Calculated properties

We ran r²SCAN on Ti2InSn in P4/mmm, tetragonal and found that its log moment slope with log volume is 2.92 and its hydrostatic bulk modulus is 91.3 GPa.
When Fe4Ni3Si in Immm, orthorhombic is calculated with r²SCAN, the log moment slope with log volume is 0.62 and the hydrostatic bulk modulus is 185 GPa.
We ran r2SCAN+rVV10 on SrPdPtBi2 in P2_1/m, monoclinic and found that its width of hyperbolic range is 0.00 eV and its mean interband ε2 from 800 to 2500 nm is 32.
When MnFeO3 in Ibca is calculated with r2SCAN+U, the volume is 11 Å³ per atom.
When Cu3RhF9 in Cc is calculated with r²SCAN, the elastic constant (C46) is -0.6 GPa.
We ran r²SCAN on Ni9AlB8 in Cmcm and found that its bulk modulus is 254 GPa.
When Sr2Ag2Al3 in C2/m, monoclinic is calculated with r²SCAN, the elastic constant (C44) is 43.6 GPa, the elastic constant (C55) is 25.2 GPa, the elastic constant (C66) is 22.1 GPa, the elastic constant (C15) is -5.5 GPa, the elastic constant (C25) is 1.8 GPa and the elastic constant (C35) is 16.0 GPa.
When La2PdPt6B in R-3m, rhombohedral is calculated with r²SCAN, the states at the Fermi level is 0.70 per eV per atom.
When (NH4)2SnCl6 in Fm-3m, cubic is calculated with r2SCAN+rVV10, the electrons per atom (filled shells, Sn 5p) is 1.1, the band centre from the valence band top (filled shells, Sn 5p) is -3.07 eV, the electrons per atom (filled shells, Cl 3p) is 5.5 and the band centre from the valence band top (filled shells, Cl 3p) is -1.25 eV.
We ran r2SCAN+U+rVV10 on C12H24Ba2Cl2N4NiO18 in P-1 and found that its electrons per atom (filled shells, Cl 3p) is 5.7 and its band centre from the valence band top (filled shells, Cl 3p) is -1.18 eV.
When Bi2NiPdO6 in P21/c is calculated with r2SCAN+U, the volume is 12 Å³ per atom.
When C5H11IN2OS in P-1 is calculated with r2SCAN+rVV10 shifted to the HSE06 gap, the onset of direct absorption at 1 per μm is 4.65 eV, the computed onset above band gap is 0.09 eV, the onset of direct absorption at 10 per μm is 4.84 eV, the direct absorption at 589 nm is 0.00 per μm and the efficiency of an ideal solar cell 0.5 μm thick by direct absorption is 0.0 %.
We ran r2SCAN+rVV10 on BaCeAgSe3 in Cmcm, orthorhombic and found that its nearest neighbours (Ag–Se) is 2.63 Å, its nearest neighbours (Ce–Se) is 2.97 Å and its nearest neighbours (Ba–Se) is 3.23 Å.
We ran r²SCAN on Sc3NiSi3 in C2/m, monoclinic and found that its resistivity times mean free path along worst axis is 31.8 ×10⁻¹⁶ Ω m².
When NbAuGaAl in Pmmm, orthorhombic is calculated with r²SCAN, the interband ε2 (3 eV) is 15 and the interband ε2 (5 eV) is 16.
We ran r2SCAN+rVV10 on BaCu in P63/mmc and found that its interband ε2 (3 eV) is 5.9 and its interband ε2 (5 eV) is 1.9.